First-principles data

Crystal  Symmetry  Case  Method  Result
Mo2B2O9  C2  -  DFT-r2SCAN  V/N 13.2 Å^3/atom
Ga4Co4Bi4O21  P-3  spin polarisation off  r2SCAN+U+rVV10  V/N 10.9 Å^3/atom
AlFeB  I4_1/amd  -  DFT-r2SCAN  E(lowest non-altermagnetic order) − E(lowest altermagnetic order) -62.9 meV per magnetic atom
antifluorite Rh2P  -  -  DFT-PBEsol  shear elastic modulus 97 GPa; E 258 GPa
GaGe2As  R3m  -  DFT-r2SCAN  bulk modulus K 71 GPa
VMg4O5  P-3m1  -  DFT-r2SCAN  ΔE_f -2.77 eV per atom
(110)-oriented Al4Nb2Y surface  I4/mmm  -  DFT-r2SCAN  surface energy γ 1.82 J m⁻²
Fe3GdSi2  P6/mmm  -  DFT (LDA)  spin-spiral twist rate from the generalised Bloch theorem 0 ° per nm
Ag2PdMo  P2_1/m  -  DFT-r2SCAN  ΔE_f -0.03 eV per atom
Sn2Pb2RbCs3  C2  start: r²SCAN  GW (G0W0@r2SCAN)  theoretical energy gap 1.53 eV
MnYTe3  P4/nmm  -  r2SCAN+rVV10  largest atom-resolved magnetic moment 4.22 μ_B; spontaneous magnetization 0.00 T; modulus of the electron spin polarization P(E_F) 0.00 %; E(lowest non-FM order) − E(FM) -353 meV per magnetic atom
MoFe2O6  R3m  transition: Néel  HSE06 fit to orders  Curie–Weiss temperature Θ_CW from a spin-model fit to HSE06 energies of magnetic orders -1081 K
In5Ge3  P-4m2  -  DFT-r2SCAN  V/N 25.3 Å^3/atom
MnSb2  Pa-3  -  DFT-r2SCAN  crystal density 6.81 g/cm3; E_coh per atom 2.86 eV per atom; DOS at the Fermi level 0.29 per eV per atom
Ga3Th4La3  P-1  -  DFT-r2SCAN  crystal density 8.68 g/cm3; energy relative to competing phases 29 meV atom⁻¹; E_coh per atom 4.79 eV per atom; DOS at the Fermi level 0.91 per eV per atom
GaHfF7  Fddd  -  r2SCAN+rVV10  net magnetization 0.00 μB per atom